Computed values

With r2SCAN on HSE06 geometries, we obtain for the gallium–vacancy complex (Ga_Si–V_C) in 4H-SiC (space group P6_3mc, #186) (4H polytype, charge 0, spin 1/2, on the hexagonal site of Si and the quasi-cubic site of C, about Cs symmetry, nucleus: Si with 4 C at 1.88 to 1.89 Å, 3.03 Å from the atom with the most spin, mean of 2 alike) a Voronoi atomic spin population ρ of 0.018 electrons.
Calculations on the magnesium–yttrium complex (Mg_Hf–Y_Hf) in monoclinic HfO2 (charge 0, spin 1/2, about C1 symmetry, nucleus: Hf with 7 O at 2.05 to 2.29 Å, 2.29 Å from the atom with the most spin) with PBEsol on HSE06 geometries yield a Voronoi atomic spin population ρ of -0.004 electrons.
Calculations on interstitial Mg in diamond cubic Si (space group Fd-3m) (charge +1, spin 1/2, about Td symmetry, nucleus: Si with 4 Si at 2.36 Å, 7.09 Å from the atom with the most spin, mean of 4 alike) with PBEsol on HSE06 geometries (remark: probably depends on the cell's size; sensitive to the k-mesh) yield a Voronoi atomic spin population ρ of 0.003 electrons.